DFT results

HSE06-D3(BJ)//r2SCAN+rVV10 with a ωB97M-V cluster correction run on (101) face of α-cristobalite (SiO2) bearing 4.9 single silanols (≡Si–OH) per square nanometre, reaction O-H* + SiMe2(OMe)2 → O-SiMe2(OMe)* + MeOH (first ligand exchange), lateral cell size 1.63 nm² (remark: not checked against measurements) finished: adsorption energy prior to reaction (negative values indicate binding) = -0.99 eV, reaction energy after byproduct desorption, relative to the separated reactants = -0.59 eV, reaction energy from isolated reactants to adsorbed products (before desorption) = -1.21 eV, energy required to desorb the gaseous product = 0.62 eV
rev-vdW-DF2//r2SCAN+rVV10 run on Ge(111) surface with each topmost Ge atom bonded to one H atom, etch step (*Ge)SiBr3 + HF(g) → *GeH + SiBr3F(g) (HF breaking the last Si-Ge back bond), 1.25 nm² slab model (remark: not checked against measurements) finished: pre-reaction adsorption energy (negative = favorable) = -0.20 eV, reaction energy ΔEr (free reactants → free products) = -0.51 eV, reaction energy from separated reactants to adsorbed products = -0.79 eV, E_des of the gaseous product = 0.28 eV